Simulation summary

At the LDA (VWN) level, the (110) surface of HgTl (Pm-3m) (10.6 Å film) (remark: doubtful: it includes the strain energy of another functional's geometry) shows a surface formation energy of 0.39 J m-2.
According to AM05, MgAuZn₂ (100) (I-4m2) (t_film = 6.1 Å) has a surface formation energy of 1.33 J m-2.
At the GGA-PBEsol level, the (010) surface of Ru2Si (Pnma) (8.0 Å film) shows a surface formation energy of 2.56 J m-2.
At the TM level, NbMnRuIr (110) (F-43m) (t_film = 6.5 Å) (remark: doubtful: it includes the strain energy of another functional's geometry) shows a surface formation energy of 2.75 J m-2.
At the HSE06 level, MgCd₂S₃ (001) (Immm) (t_film = 11.3 Å) shows a surface formation energy of 0.65 J m-2.
According to LDA, Au₂Ag₈Zn (001) (C2/m) (t_film = 12.3 Å) (remark: doubtful: it includes the strain energy of another functional's geometry) has a surface formation energy of 1.59 J m-2.
According to PET-OMat-S (machine-learned potential), the (010) surface of Cs2TlAs (P21/m) (7.5 Å film) has a surface formation energy of 0.16 J m-2.
At the HSE06 level, the (10-10) surface of In2S3 (R-3c) (3.8 Å film) shows a surface formation energy of 0.13 J m-2.
At the MACE-MPA-0 (machine-learned potential) level, In₃Ga₂Sb₅ (100) (I-4m2) (t_film = 6.7 Å) shows a surface formation energy of 0.41 J m-2.
According to HSE06, ZrTaO₄ (001) (P2₁/c) (t_film = 7.9 Å) (remark: doubtful: it includes the strain energy of another functional's geometry) has a surface formation energy of 1.32 J m-2.
At the GGA-PBEsol level, the (100) surface of Cs2TiBr5I (I4mm) (3.8 Å film) shows a surface formation energy of 0.10 J m-2.
At the r²SCAN level, the (110) surface of V4MnAl (P4/mmm) (6.3 Å film) (remark: doubtful) shows a surface formation energy of 2.09 J m-2.
At the LDA level, CsTlZn₂Sb₂ (11-20) (P-3m1) (t_film = 11.3 Å) (remark: doubtful: it includes the strain energy of another functional's geometry) shows a surface formation energy of 0.43 J m-2.
According to r²SCAN, AgCu₇ (110) (P4/mmm) (t_film = 3.7 Å) has a surface formation energy of 1.56 J m-2.
According to PET-MAD-S 1.6 (machine-learned potential), PdSbF₆ (001) (Fm-3m) (t_film = 8.3 Å) has a surface formation energy of 0.11 J m-2.
According to r²SCAN+SOC, CsIF (110) (I4/mmm) (t_film = 12.3 Å) (remark: doubtful: it includes the strain energy of another functional's geometry) has a surface formation energy of 0.08 J m-2.